Calculated properties

Crystal & Symmetry & Theory & Resistivity times mean free path, ρλ (in the basal plane) [10⁻¹⁶ Ω m²] & Resistivity times mean free path, ρλ (along c) [10⁻¹⁶ Ω m²] \\
\hline
tetragonal Sc$_{3}$Al & I4/mmm & DFT-r2SCAN & 26.22 & 27.26 \\